Task: estimate the scalar-relativistic LDA result for the sulfur–indium neutral-atom pair in isolation (lowest-energy state found, zero impact parameter, as a function of c.m. collision energy) (remark: not checked against measurements).
Answer: classical turning point at 1000 eV 0.565 Å and classical turning point at 3000 eV 0.3835 Å

Q: What does scalar-relativistic ωB97M-V give for an isolated pair of neutral B and Ar atoms (lowest electronic state found, head-on collision, by centre-of-mass energy) (remark: not checked against measurements)?
A: The classical turning point at 1 eV is 1.975 Å, the classical turning point at 3 eV is 1.581 Å, the classical turning point at 10 eV is 1.241 Å, the classical turning point at 30 eV is 0.993 Å, the classical turning point at 100 eV is 0.732 Å and the classical turning point at 300 eV is 0.4828 Å.

Q: What does scalar-relativistic MP2 give for the chromium–zinc neutral-atom pair in isolation (lowest-energy state found, zero impact parameter, as a function of c.m. collision energy) (remark: not checked against measurements)?
A: The classical turning point at 1 eV is 2.042 Å, the classical turning point at 3 eV is 1.825 Å, the classical turning point at 10 eV is 1.535 Å, the classical turning point at 100 eV is 0.971 Å, the classical turning point at 300 eV is 0.735 Å and the classical turning point at 1000 eV is 0.525 Å.

Q: What does scalar-relativistic PBE0 give for the rhodium–silver neutral-atom pair in isolation (lowest-energy state found, zero impact parameter, as a function of c.m. collision energy) (remark: not checked against measurements)?
A: The classical turning point at 1000 eV is 0.698 Å and the classical turning point at 3000 eV is 0.501 Å.